Calculated properties

Q: What does r²SCAN give for 6H-SrIrO3 (C2/c)?
A: The magnetisation μ_0M is 0.18 T and the spin polarization at the Fermi level is -79 %.

Task: estimate the r²SCAN result for ZrTiRh2 (P4/mmm).
Answer: imaginary dielectric function ε_2 (interband only) at 0.5 eV 42, imaginary dielectric function ε_2 (interband only) at 0.75 eV 35, imaginary dielectric function ε_2 (interband only) at 1 eV 41, imaginary dielectric function ε_2 (interband only) at 1.25 eV 43, imaginary dielectric function ε_2 (interband only) at 1.5 eV 30 and imaginary dielectric function ε_2 (interband only) at 2 eV 21

Q: What does r²SCAN give for BaSrPd4 (F-43m, No. 216)?
A: The Pd–Pd nearest-neighbor distance is 2.80 angstrom, the closest Ba–Pd contact distance is 3.29 angstrom and the closest Sr–Pd contact distance is 3.29 angstrom.

Task: estimate the r²SCAN result for PdPt3Ge4 (Pm, No. 6).
Answer: volume 16.4 Å³ per atom

Q: What does r²SCAN give for Pd15Ga4Bi (P4/mmm)?
A: The 6s orbital population per Bi atom (occupied states) is 1.7, the band center ε_6s − E_F of occupied Bi states is -11.20 eV, the 6p orbital population per Bi atom (occupied states) is 2.9 and the band center ε_6p − E_F of occupied Bi states is -4.66 eV.

Task: estimate the r²SCAN result for LaSc(AsO4)2 (P-3m1, No. 164).
Answer: bulk modulus K 107 GPa

Q: What does r2SCAN+U+rVV10 give for AgCo2F12 (P-1, No. 2)?
A: The average QTAIM atomic volume of Ag is 11.1 Å3, the average QTAIM atomic volume of Co is 6.8 Å3 and the average QTAIM atomic volume of F is 13.1 Å3.

Q: What does r²SCAN give for Ba2Pd4As3P (P-4m2, No. 115)?
A: The 5p orbital population per Ba atom (occupied states) is 6.0, the band center ε_5p − E_F of occupied Ba states is -13.13 eV, the 4d orbital population per Pd atom (occupied states) is 9.3, the band center ε_4d − E_F of occupied Pd states is -3.25 eV, the 4s orbital population per As atom (occupied states) is 1.7 and the band center ε_4s − E_F of occupied As states is -11.06 eV.

Task: estimate the r2SCAN+U result for ZnMnAs2O7 (P21/c).
Answer: largest on-site spin moment (sphere-integrated) 4.21 μ_B, average spin splitting within 1 eV below the valence band maximum 0.005 eV and avg. spin splitting (CBM to CBM + 1 eV) 0.004 eV

Q: What does r2SCAN with spin–orbit coupling give for TaFeIr2 (P4/mmm, No. 123)?
A: The magnetocrystalline anisotropy constant is 5.05 MJ/m³ and the magnetic anisotropy energy (MAE) is 1.8 meV per magnetic atom.

Task: estimate the r²SCAN result for FeRhIrPt (Pmmm, No. 47).
Answer: largest on-site spin moment (sphere-integrated) 3.41 μ_B

Task: estimate the r²SCAN result for Nb2NiRh (I4/mmm, No. 139).
Answer: volume 14.8 Å³ per atom

Task: estimate the HSE06 result for Ag2ZnCoF6 (P21/c).
Answer: maximum absolute site-projected moment within Co spheres 2.66 μ_B

Task: estimate the r²SCAN result for HfZr6Rh2 (C2/m, No. 12).
Answer: N(E_F) with SOC 0.89 per eV per atom and atomization energy per atom with SOC 5.94 eV atom⁻¹

Q: What does r²SCAN give for Pd2AgGa8 (C2/m)?
A: The ΔE_f is -0.15 eV atom⁻¹.

Task: estimate the r²SCAN result for LaZn4Ga3 (P4/mmm, No. 123).
Answer: plasma energy ħω_p 5.40 eV, v_F,rms 9.36 ×10⁵ m/s, ρλ 16.5 ×10⁻¹⁶ Ω m², minimum plasma frequency 4.21 eV, ħω_p (max) 5.91 eV and ρ_0λ along the best axis 14.2 ×10⁻¹⁶ Ω m²

Q: What does HSE06 give for Cs2K3OsO6 (C2/m)?
A: The theoretical bandgap is 1.42 eV.

Q: What does r²SCAN give for La2Co2Si (C2/c, No. 15)?
A: The CIE L* is 81, the CIELAB a* is -1, the colour coordinate b* is 2 and the C* (CIELAB color) is 3.

Q: What does r2SCAN+U give for MgMn2Si4O12 (C2)?
A: The E_above_hull is 59 meV/atom and the density is 3.52 g/cm3.

Q: What does r²SCAN give for SrAg5Al2 (Immm, No. 71)?
A: The average Sr Bader charge is 1.39 e, the average Ag Bader charge is -0.70 e and the average Al Bader charge is 1.04 e.

Task: estimate the r2SCAN+rVV10 result for La6PTe5 (C2/m, No. 12).
Answer: La 5d projected DOS at the Fermi level (states/eV per La atom) 0.82, La 4f projected DOS at the Fermi level (states/eV per La atom) 0.14, P 3p projected DOS at the Fermi level (states/eV per P atom) 0.036, Te 5s projected DOS at the Fermi level (states/eV per Te atom) 0.003 and Te 5p projected DOS at the Fermi level (states/eV per Te atom) 0.061

Task: estimate the r²SCAN result for Pt4AlSi3 (Pm, No. 6).
Answer: CIE L* 72, CIELAB a* 1, colour coordinate b* -3 and C* (CIELAB color) 3

Task: estimate the r²SCAN result for Ag2Au9Al4 (P-3m1, No. 164).
Answer: average Ag Bader charge 0.18 e, average Au Bader charge -0.89 e and average Al Bader charge 1.91 e

Q: What does r²SCAN give for Ca2AgGe3 (Fmmm, No. 69)?
A: The Ca 3d projected DOS at the Fermi level (states/eV per Ca atom) is 0.19, the Ag 4d projected DOS at the Fermi level (states/eV per Ag atom) is 0.019, the Ge 4s projected DOS at the Fermi level (states/eV per Ge atom) is 0.010 and the Ge 4p projected DOS at the Fermi level (states/eV per Ge atom) is 0.15.

Task: estimate the r2SCAN shifted to the HSE06 gap result for CaSiTeO6 (P312, No. 149).
Answer: refractive index perpendicular to the c axis at 589 nm 1.83 and refractive index n_c at 589 nm 1.75

Task: estimate the r²SCAN result for Rb2NaAuF6 (I4/m).
Answer: Na NQCC (absolute value) 4.68 MHz and maximum sodium nuclear quadrupole resonance (NQR) frequency 2.34 MHz

Task: estimate the r2SCAN+rVV10 result for Y2Ag3SnTe6 (C2/m, No. 12).
Answer: ρλ figure of merit along the worst transport axis 127 ×10⁻¹⁶ Ω m²

Q: What does r²SCAN give for BaBiPtO6 (P312, No. 149)?
A: The ΔE_f is -1.31 eV atom⁻¹.

Q: What does r²SCAN give for W2Ir3Ga (P4/mmm, No. 123)?
A: The volume is 14.5 Å³ per atom.

Q: What does r²SCAN give for Sc5Hf2Zr4 (C2/m, No. 12)?
A: The average Sc Bader charge is 0.87 e, the average Hf Bader charge is -1.35 e and the average Zr Bader charge is -0.40 e.

Task: estimate the r²SCAN result for Ba3Al2N4 (C2/c).
Answer: electric field gradient (EFG) V_zz at aluminum nuclei 1.14 ×10²¹ V/m², EFG asymmetry parameter η at the Al site 0.92, Al NQCC (absolute value) 4.04 MHz and maximum aluminum nuclear quadrupole resonance (NQR) frequency 1.08 MHz

Task: estimate the r²SCAN result for La8Rh3IrAu4 (R-3m).
Answer: imaginary dielectric function ε_2 (interband only) at 0.5 eV 51, imaginary dielectric function ε_2 (interband only) at 0.75 eV 19, imaginary dielectric function ε_2 (interband only) at 1 eV 18, imaginary dielectric function ε_2 (interband only) at 1.25 eV 25, imaginary dielectric function ε_2 (interband only) at 1.5 eV 29 and imaginary dielectric function ε_2 (interband only) at 2 eV 18